Computed values

Crystal	Case	Functional	Remark	Result
CH3NH2_ad → CH2NH2_ad + H_ad on δ-Ni2Si (100) (Ni-terminated, axes b < a < c)	-	r2SCAN+rVV10//rev-vdW-DF2	not checked against measurements	reaction energy (each species adsorbed separately) 0.52 eV
pristine Ru(0001)	methoxo(methyl)bis(methylcyclopentadienyl)hafnium adsorbed on a full inhibitor layer of 3-hexyne (bound by hexyne → C6H9* + ½ H2; 3.2 per nm²), 10 Pa gas pressure, 1.57 nm² cell	transition-state theory on rev-vdW-DF2//r2SCAN+rVV10	not checked against measurements; with estimated vibrations	log10 of the equilibrium fractional coverage by the intact molecule, ignoring reactions (250 °C) -9.6
Σ99 (771)[1-10] symmetric tilt grain boundary in fcc Rh	-	r2SCAN meta-GGA	a lower structure may exist	shortest Rh-Rh distance 2.44 Å
CsCl-type MgRh	J ⟂ [001] within the (110) surface plane, single crystal, Fuchs-Sondheimer-type diffuse surfaces with p = 0	r2SCAN + a Boltzmann size-effect model	not checked against measurements; its bulk resistivity comes from a calculation that missed its lab check	square-wire resistivity at 295 K (5 nm wide) 21.4 μΩ cm; square-wire resistivity at 295 K (10 nm wide) 12.6 μΩ cm; square-wire resistivity at 295 K (20 nm wide) 8.23 μΩ cm